Computed values

TiAuAl [#194] by HSE12s → calculated band gap 0.00 eV
zirconium(IV) sulfide(100) [#11], 14.4 Å film by HISS → calculated band gap 2.37 eV [experiment: bulk ZrS2 (phase not stated): band gap 1.7 eV (bulk)]
Ca2Cu3 [P-3m1], (11-20) surface, 8.2 Å film by HSE06 → calculated band gap 0.00 eV
K2Ni3S4 [#70] by HSE12s → calculated band gap 2.70 eV
LuH2O2Cl [P21/m] by HSE12 → calculated band gap 6.89 eV
In2GeSTe2 [#107] by SG4 → calculated band gap 0.00 eV
Mg2LaAs2, (10-11) film, about 10 Å thick (on the ordered crystal's own axes) by HISS → calculated band gap 0.00 eV
SrLaPt2As2 [#164] by HSE06 → calculated band gap 0.00 eV
Nb2Au [#69] by HSE12 → calculated band gap 0.00 eV
TiCo(100) [#62], 7.8 Å film by HSE06 → calculated band gap 0.00 eV [experiment: bulk TiCo (Pm-3m): band gap 0 eV (a metal, no gap)]
Ta2WMo6(100) [#12], 12.2 Å film by HSE06 → calculated band gap 0.00 eV
Ga2BAs3 [#119] by MS-PBEl → calculated band gap 0.86 eV